First-principles data

Q: What does DFT (PBEsol) give for the neutral Ge vacancy in a sheet of GeH (periodic cell with 36 atoms)?
A: The E_vac − E_VBM is 4.92 eV.

Task: estimate the DFT (PBE) result for a (0001)-oriented film of Ru (≈9 Å thick, Ru → Fe substitution at the outermost Ru sites).
Answer: electronic density of states near the Fermi level (within about 0.2 eV) 1.478 states/eV per atom, spin polarization near the Fermi level -43.52 % and largest atomic spin magnetic moment 2.606 μ_B

Task: estimate the DFT (PBE) result for B substituting for C in natrite (Na2CO3) (1 of 8 replaced).
Answer: substitutional energy -0.58 eV

Q: What does optB88-vdW give for Hg substituting for In in GaInSe2 (space group #187) (1 of 8 replaced) (remark: doubtful: the moment doesn't fit the electron count, so bands are partly filled on this k-mesh)?
A: The computed gap between the highest occupied and lowest unoccupied levels is 0.000 eV.